Computed values

Calculations on a P-on-N substitution in β-Si3N4 (space group #176) (charge +1, spin 1/2, on the N site with 3 Si at a mean 1.73 Å, about C3h symmetry, nucleus: N with 3 Si at 1.76 Å, 2.78 Å from the atom with the most spin, mean of 2 alike) with PBEsol on HSE06 geometries (remark: this charge is never the stable one) yield an isotropic ¹⁴N hyperfine coupling a of 14.4 MHz, an axial ¹⁴N hyperfine coupling b (A∥ = a + 2b) of 6.28 MHz, a quadrupole coupling eQVzz/h of ¹⁴N of -1.47 MHz and a net spin on the atom (in its Voronoi cell) of 0.124 electrons.
Calculations on a nitrogen–aluminum divacancy in wurtzite AlN (space group #186) (charge -1, spin 1/2, about Cs symmetry, nucleus: N with 4 Al at 1.85 to 1.91 Å, 1.85 Å from the atom with the most spin, mean of 2 alike, the lower in isotropic coupling's size of 2 such) with r2SCAN on HSE06 geometries (remark: in a test radical the isotropic part was over 25% off the all-electron value) yield an isotropic ¹⁴N hyperfine coupling a of 5.91 MHz and an axial ¹⁴N hyperfine coupling b (A∥ = a + 2b) of 1.44 MHz.
Calculations on Fe on Ga's site next to a vacancy of Ga in wurtzite GaN (space group P63mc) (charge -2, spin 3, about C1 symmetry, nucleus: N with 1 Fe at 1.84 Å and 2 Ga at 1.86 to 1.87 Å, 1.84 Å from the atom with the most spin) with HSE06 yield an isotropic ¹⁴N hyperfine coupling a of 5.96 MHz, an axial ¹⁴N hyperfine coupling b (A∥ = a + 2b) of 1.21 MHz, a net spin on the atom (in its Voronoi cell) of 0.346 electrons, a net s spin on the atom (in its PAW sphere) of 0.015 electrons and a net p spin on the atom (in its PAW sphere) of 0.219 electrons.